r2SCAN predicts that Cu2GeSe2Te (Imm2) has a DOS near EF (about ±0.2 eV) of 0.049 states/eV per atom.
HSE06 gives the ruthenium platinum nickel silicide RuPt4NiSi4 (Amm2) (+1% [100] uniaxial strain) a DOS near EF (about ±0.2 eV) of 0.352 states/eV per atom.
PBEsol predicts that ordered Cd0.75Zn0.25 (Fm-3m) has a DOS near EF (about ±0.2 eV) of 0.369 states/eV per atom and a mean carrier speed at the Fermi energy of 15.26 10⁵ m/s.
PBEsol gives the Ir-Co compound IrCo8 (I4/mmm) a DOS near EF (about ±0.2 eV) of 1.282 states/eV per atom, a spin polarisation of the electronic states near the Fermi level of -46.67 % and a maximum local spin moment of 1.672 Bohr magnetons.
PBEsol predicts that the Nb-Ru compound NbRu3 (I4/mmm) (-1.2% [001] uniaxial strain) has a DOS near EF (about ±0.2 eV) of 1.061 states/eV per atom, a mean carrier speed at the Fermi energy of 4.416 10⁵ m/s, a strain-induced change in total energy of 1.905 meV atom⁻¹ and a longitudinal stress in uniaxial tension (+) or compression (−) of -3.161 GPa.
r2SCAN+SOC predicts that the Sc-Rh-Sn-Al compound ScRhSnAl4 (P4/mmm) ((100) in-plane biaxial strain of +1%) has a DOS near EF (about ±0.2 eV) of 0.305 states/eV per atom.
LDA gives hexagonal close-packed tantalum a DOS near EF (about ±0.2 eV) of 1.198 states/eV per atom and a mean carrier speed at the Fermi energy of 5.414 10⁵ m/s.
r2SCAN predicts that the Ir-Rh-Ni compound Ir4Rh5Ni (P4/mmm) has a DOS near EF (about ±0.2 eV) of 1.188 states/eV per atom.
SCAN+rVV10 predicts that tungsten has a DOS near EF (about ±0.2 eV) of 0.422 states/eV per atom and a mean carrier speed at the Fermi energy of 8.743 10⁵ m/s.
r2SCAN gives Ta4Pd3Au (Pm) (-0.5% biaxial strain in the (100) plane) a DOS near EF (about ±0.2 eV) of 0.662 states/eV per atom.
PBEsol gives the Cu-Ag-Ni-Al compound CuAgNi2Al2 (Amm2) a DOS near EF (about ±0.2 eV) of 0.453 states/eV per atom.
PBEsol gives 1T-vanadium diselenide (P-3m1) (at 0.5 GPa) a DOS near EF (about ±0.2 eV) of 0.564 states/eV per atom, a mean carrier speed at the Fermi energy of 2.974 10⁵ m/s, a spin polarisation of the electronic states near the Fermi level of -0.06 % and a maximum local spin moment of 0.713 Bohr magnetons.
HSEsol predicts that the Rh-Cu-Al compound Rh4CuAl5 (P4/mmm) ((001) in-plane biaxial strain of -1.2%) (remark: doubtful) has a DOS near EF (about ±0.2 eV) of 0.150 states/eV per atom.
r2SCAN predicts that TaMo6Cr (Cmmm) has a DOS near EF (about ±0.2 eV) of 0.552 states/eV per atom, a polycrystalline shear modulus in the Voigt-Reuss-Hill approximation of 115.8 GPa, a VRH-averaged elastic modulus E of 302.5 GPa, a Poisson's ratio νH in the Hill approximation of 0.306, a polycrystalline longitudinal sound velocity of 6.173 km s⁻¹ and a polycrystalline transverse sound velocity of 3.263 km s⁻¹.
PBEsol predicts that the scandium magnesium zinc oxide Sc6MgZnO2 (Fm-3m) has a DOS near EF (about ±0.2 eV) of 0.474 states/eV per atom.
LDA gives the Lu-Pt-Al compound LuPt2Al2 (P4/nmm) a DOS near EF (about ±0.2 eV) of 0.474 states/eV per atom.
TM predicts that the yttrium platinum phosphide Y2Pt5P2 (P4/mmm) (in the unit cell of Y2Rh5P2) has a DOS near EF (about ±0.2 eV) of 0.329 states/eV per atom.
HSE06 predicts that the Hf-Ir-Cu compound HfIr2Cu (P4/mmm) has a DOS near EF (about ±0.2 eV) of 0.546 states/eV per atom and a mean carrier speed at the Fermi energy of 4.862 10⁵ m/s.
r2SCAN-L predicts that ordered Ta0.6Nb0.4C (Immm) ((010) biaxial strain, ε∥ = +2.25%, ε⊥ = 0) has a DOS near EF (about ±0.2 eV) of 0.364 states/eV per atom.
SCAN predicts that cubic PbVO3 (Pm-3m) has a DOS near EF (about ±0.2 eV) of 0.303 states/eV per atom and a spin polarisation of the electronic states near the Fermi level of 99.66 %.
AM05 predicts that the Hf-Zr-Ag compound HfZr2Ag (P4/mmm) ((110) in-plane biaxial strain of -2%) has a DOS near EF (about ±0.2 eV) of 0.827 states/eV per atom and a mean carrier speed at the Fermi energy of 2.923 10⁵ m/s.
optB88-vdW gives the Ir-Rh compound IrRh4 (I4/m) a DOS near EF (about ±0.2 eV) of 1.262 states/eV per atom.
PBEsol gives Mg3Au2Zn (Cmmm) (-1% uniaxial strain along [010]) (remark: doubtful: the k-mesh, or the interpolation on it, may be too coarse) a DOS near EF (about ±0.2 eV) of 0.259 states/eV per atom.
r2SCAN gives GaIn4AsBi4 (R3m) a DOS near EF (about ±0.2 eV) of 0.120 states/eV per atom.